{"compound": "OH-terminated amorphous SiO2 (4.1 OH nm⁻²)", "system": "tetrakis(dimethylamido)hafnium adsorbed on a full inhibitor layer of benzotriazole (bound by benzotriazole + OH* → C6H4N3* + H2O; 2.1 per nm²), 1.45 nm² cell", "method": "optB88-vdW//r2SCAN+rVV10", "remark": "not checked against measurements; one patch of a glass that a learned potential made; the slab has a lower form", "adsorption energy of the intact molecule, negative when bound [eV]": -1.23}